DFT results

Q: What does r2SCAN give for Nb3O8V (space group Cmmm, no. 65) (ε = +2.4% along [001], all other strain components zero)?
A: The density of states within about 0.4 eV of the Fermi energy is 0.302 states/eV per atom, the spin polarization near the Fermi level is 74.77 %, the largest single-site spin moment (m_max) is 2.261 μ_B, the energy difference ΔE with respect to the unstrained lattice is 7.052 meV per atom and the axial stress under uniaxial loading (tensile positive) is 8.474 GPa.

Q: What does PBEsol give for HfNTa (space group Pmn21, no. 31) (Pmn21-ordered, unlike-pair fraction 42%)?
A: The density of states within about 0.4 eV of the Fermi energy is 0.388 states/eV per atom and the relative energy taking the Pm atomic ordering with 50% unlike-species pairs as zero is 4.737 meV per atom.

Task: estimate the PBE result for Co2NiS4 (space group Fd-3m, no. 227).
Answer: density of states within about 0.4 eV of the Fermi energy 0.535 states/eV per atom

Q: What does PBE+D3(BJ) give for MoS8V2W (space group Pmm2, no. 25) (ε_biax = -3% in the (010) plane) (remark: doubtful)?
A: The density of states within about 0.4 eV of the Fermi energy is 0.463 states/eV per atom.

Task: estimate the r2SCAN result for CNNb2 (space group Fd-3m, no. 227).
Answer: density of states within about 0.4 eV of the Fermi energy 0.341 states/eV per atom

Task: estimate the r2SCAN result for O4RuTi (space group P-421m, no. 113) (-0.5% uniaxial deformation along [001]).
Answer: density of states within about 0.4 eV of the Fermi energy 0.468 states/eV per atom

Task: estimate the PBEsol result for CoPdSi2 (space group P4mm, no. 99) (remark: doubtful: the average over energy may be far from the value at the Fermi level itself, and can even change the other way).
Answer: density of states within about 0.4 eV of the Fermi energy 0.457 states/eV per atom

Task: estimate the PBEsol result for CHf2N (space group Imma, no. 74).
Answer: density of states within about 0.4 eV of the Fermi energy 0.216 states/eV per atom and relative energy vs. R-3m ordering -1.124 meV per atom

Task: estimate the PBE+D3(BJ) result for S4Se4TaW3 (space group P3m1, no. 156) (-1.5% uniaxial deformation along [1-100]).
Answer: density of states within about 0.4 eV of the Fermi energy 0.197 states/eV per atom, energy difference ΔE with respect to the unstrained lattice 2.782 meV per atom and axial stress under uniaxial loading (tensile positive) -3.140 GPa

Q: What does revTPSS give for ordered W0.75Mo0.25Si2 (space group C2/m, no. 12)?
A: The density of states within about 0.4 eV of the Fermi energy is 0.118 states/eV per atom.

Q: What does PBE give for HfO6RuSr2 (space group P4/mcc, no. 124)?
A: The density of states within about 0.4 eV of the Fermi energy is 0.273 states/eV per atom, the spin polarization near the Fermi level is -52.03 % and the largest single-site spin moment (m_max) is 1.397 μ_B.

Task: estimate the WC result for B2Mo5Si (T2) (P = 5 GPa).
Answer: density of states within about 0.4 eV of the Fermi energy 0.602 states/eV per atom

Q: What does r2SCAN give for Al2AsN (space group P3m1, no. 156)?
A: The density of states within about 0.4 eV of the Fermi energy is 0.216 states/eV per atom.

Q: What does LDA give for Re2MoO9 (space group P4/mmm)?
A: The density of states within about 0.4 eV of the Fermi energy is 0.173 states/eV per atom.

Task: estimate the PBEsol result for Mg3MnO6Zn2 (space group P3m1, no. 156) (P3m1-ordered, unlike-pair fraction 0%).
Answer: density of states within about 0.4 eV of the Fermi energy 0.046 states/eV per atom, spin polarization near the Fermi level 66.90 %, largest single-site spin moment (m_max) 3.819 μ_B and relative energy taking the P3m1 atomic ordering with 25% unlike-species pairs as zero -0.658 meV per atom

Task: estimate the r2SCAN result for Pd2NI (space group P42).
Answer: density of states within about 0.4 eV of the Fermi energy 0.668 states/eV per atom